Calculated properties

rev-vdW-DF2 gives the band of the Si-H stretch of SiH bonded to three Si (one mode per cell) at the reacting site after the step SiH3* → SiH* + H2(g) (at two bonded surface atoms (Si-SiH3 and Si-H)) on otherwise hydrogen-covered silicon (110) face (cell area 1.3 nm²) (remark: the product may have lower forms) a bond length averaged over the stretching bonds of 1.505 Å.
DFT (PBEsol) gives the band of the O-H stretch of hydrogen-bonded OH bonded to Si (one mode per cell) at the reacting site before the step Hf-O-H* + SiH3(NiPr2) → Hf-O-SiH3* + HNiPr2 (earlier: HfCl4 binds at O-H and loses Cl as HCl, then H2O replaces the grafted group's Cl with OH, releasing HCl (three times)) on α-cristobalite SiO2(101) with a single-silanol density of 4.9 nm⁻² (cell area 1.6 nm²) a bond length averaged over the stretching bonds of 1.002 Å.
rev-vdW-DF2 predicts that the band of the N-C stretch of CH3 bonded to N (mixed with the N-C stretch of CH2 bonded to C and N; skeletal bend at Hf bonded to five N; the highest in wavenumber of 3 such; one mode per cell) at the reacting site after the step N-H* + Hf(NEtMe)4 → N-Hf(NEtMe)3* + HNEtMe on (10-10) surface of AlN with one NH2 group bonded to each outermost aluminum and one hydrogen atom to each outermost nitrogen (cell area 0.9 nm²) (remark: the product may have lower forms) has a bond length averaged over the stretching bonds of 1.457 Å.
DFT (PBEsol) gives the band of the O-H stretch of hydrogen-bonded OH bonded to two Hf (3 modes per cell) at the reacting site before the step O-H* + HfI4 → O-HfI3* + HI on hydroxylated monoclinic HfO2(-111), with 2.3 terminal OH and 2.3 bridging OH per nm² (1.3 nm² cell) a bond length averaged over the stretching bonds of 1.030 Å.
r²SCAN+rVV10 gives the band of the O-H stretch of OH bonded to two Al and Hf (one mode per cell) at the reacting site after the step O-H* + Hf(OMe)4 → O-Hf(OMe)3* + MeOH on hydroxylated α-Al2O3(0001) (15.3 bridging OH/nm²) (cell area 1.4 nm²) (remark: the product may have lower forms) a bond length averaged over the stretching bonds of 0.968 Å and an interatomic force constant along the bond axis, from the Cartesian Hessian of 46.0 eV/Å².
r²SCAN+rVV10 gives the band of the N-Si stretch of SiH3 bonded to N (mixed with the Si-N stretch of NH bonded to two Si; one mode per cell) at the reacting site after the step N-H* + SiH3(NiPr2) → N-SiH3* + HNiPr2 on β-Si3N4(0001) with NH2 and NH coverages of 6.0 and 6.0 nm⁻² (cell area 1.5 nm²) (remark: the product may have lower forms) a bond length averaged over the stretching bonds of 1.706 Å, an interatomic force constant along the bond axis, from the Cartesian Hessian of 23.1 eV/Å² and a share of the assigned vibration in the band of 41 %.
r²SCAN+rVV10 predicts that the band of the Si-H stretch of SiH2 bonded to two Ge (the lower in wavenumber of 2 such; one mode per cell) at the reacting site before the step Cl* + H* → HCl(g) (with both atoms from the first of two neighbouring top atoms that aren't dimerised (SiH-Cl and SiH-H); each site atom also has an outer H) on otherwise H-covered Ge(001)-2×1, with its top layer of Si (cell area 2.6 nm²) has a bond length averaged over the stretching bonds of 1.493 Å and an interatomic force constant along the bond axis, from the Cartesian Hessian of 15.9 eV/Å².